Compound  Functional  Remark  Energy of dissociation at 0 K [eV]
removal of a neutral NH$_{2}$ fragment from TaF(NH$_{2}$)⁺ in vacuum to leave TaF⁺  ωB97M-V//ωB97X-D3(BJ)  not checked against measurements; a ground state's spin is unsure  4.91
the gas-phase dissociation YCl2(NEtMe)⁺ (rearranged) → YCl2⁺ + NEtMe  ωB97M-V//ωB97X-D3(BJ)  not checked against measurements  2.66
the gas-phase dissociation Ta(SH)⁺ → Ta + SH⁺  ωB97M-V//ωB97X-D3(BJ)  not checked against measurements; an atom's spin-orbit lowering may be too small  6.32
SiHFBr⁻(g) → SiHF⁻(g) + Br(g)  ωB97M-V//ωB97X-D3(BJ)  not checked against measurements  4.16
gas-phase dissociation TeMe(NHMe)⁺ → Te(NHMe) + CH3⁺  ωB97M-V//ωB97X-D3(BJ)  not checked against measurements  4.51
the gas-phase dissociation IrH(PF3)⁺ → Ir(PF3) + H⁺  ωB97M-V//ωB97X-D3(BJ)  not checked against measurements; includes a large, rough spin-orbit shift  8.28
gas-phase dissociation ClO3F⁺ → ClO2F⁺ (as loosely held pieces) + O  ωB97M-V//ωB97X-D3(BJ)  not checked against measurements  1.76
the gas-phase dissociation TaOI⁺ → TaI + O⁺  ωB97M-V//ωB97X-D3(BJ)  not checked against measurements; a ground state's spin is unsure  14.29
the gas-phase dissociation GaBr3(SMe2)⁻ (in loosely held pieces) → GaBr2(SMe2) + Br⁻  ωB97M-V//ωB97X-D3(BJ)  not checked against measurements  1.66
gas-phase unimolecular decomposition of the RhOCl cation to RhO + Cl⁺  ωB97M-V//ωB97X-D3(BJ)  not checked against measurements; a ground state's spin is unsure  6.17
the gas-phase dissociation PH(tBu)⁺ (rearranged) → PH + tBu⁺  ωB97M-V//ωB97X-D3(BJ)  not checked against measurements  2.55
gas-phase dissociation Mo(NtBu)(NH2)⁺ → Mo(NtBu)⁺ + NH2  ωB97M-V//ωB97X-D3(BJ)  not checked against measurements  3.38
gas-phase dissociation MoCp(allyl)(CO)⁺ → MoCp(allyl) + CO⁺  ωB97M-V//ωB97X-D3(BJ)  not checked against measurements; a ground state's spin is unsure  9.69
gas-phase dissociation MoCl3(OiPr)⁻ → MoCl3⁻ + OiPr  ωB97M-V//ωB97X-D3(BJ)  not checked against measurements  3.28
gas-phase elimination of an atomic chlorine anion from MnO$_{2}$Cl⁻ to leave MnO$_{2}$  ωB97M-V//ωB97X-D3(BJ)  not checked against measurements; unsure, as CCSD(T) disagrees; the double hybrid and the other functionals disagree; a ground state's spin is unsure  3.15
gas-phase dissociation RuH3⁺ (rearranged) → RuH2⁺ (rearranged) + H  ωB97M-V//ωB97X-D3(BJ)  not checked against measurements  2.16